{"formula": "gaseous Ir(CO)3(NO)⁻", "case": "doublet, anion of: tricarbonyl(nitrosyl)iridium", "xc": "ωB97X-D3(BJ)", "ZPE [eV]": 0.823}
{"formula": "gaseous AsH2(CF3)⁺", "case": "doublet, cation of: (trifluoromethyl)arsine", "xc": "ωB97X-D3(BJ)", "ZPE [eV]": 0.808, "lowest vibrational frequency in the harmonic approximation [cm^-1]": 68, "highest vibrational frequency in the harmonic approximation [cm^-1]": 2370}
{"formula": "gaseous RhI", "case": "name: rhodium monoiodide", "xc": "ωB97X-D3(BJ)", "ZPE [eV]": 0.014, "harmonic frequency ω_e [cm^-1]": 226}
{"formula": "gaseous AlOI⁺", "case": "doublet, cation of: iodooxoaluminium", "xc": "ωB97X-D3(BJ)", "ZPE [eV]": 0.097}
{"formula": "gaseous 1,3,5-C6H3F3", "case": "name: 1,3,5-trifluorobenzene", "xc": "ωB97X-D3(BJ)", "ZPE [eV]": 2.089}
{"formula": "gaseous CNMe⁻", "case": "doublet, in loosely held pieces, anion of: methyl isocyanide", "xc": "ωB97X-D3(BJ)", "remark": "the ion is at best metastable", "ZPE [eV]": 0.988, "lowest vibrational frequency in the harmonic approximation [cm^-1]": 65, "highest vibrational frequency in the harmonic approximation [cm^-1]": 3269}
{"formula": "gaseous GaCl(OMe)⁺", "case": "singlet, cation of: chloro(methoxo)gallium", "xc": "ωB97X-D3(BJ)", "ZPE [eV]": 1.188, "lowest vibrational frequency in the harmonic approximation [cm^-1]": 88, "highest vibrational frequency in the harmonic approximation [cm^-1]": 3204}
{"formula": "gaseous CHClBr⁺", "case": "singlet, cation of: bromochloromethyl radical", "xc": "ωB97X-D3(BJ)", "ZPE [eV]": 0.465}